DFT results

Task: estimate the r2SCAN result for Co5Fe3 (space group P4/mmm).
Answer: reflectance (450 nm) 49 %, reflectance (550 nm) 50 %, reflectance (633 nm) 53 % and reflectance (650 nm) 54 %

Q: What does r2SCAN give for PScTe (space group Pnma)?
A: The reflectance (450 nm) is 50 %, the reflectance (550 nm) is 50 %, the reflectance (633 nm) is 48 % and the reflectance (650 nm) is 48 %.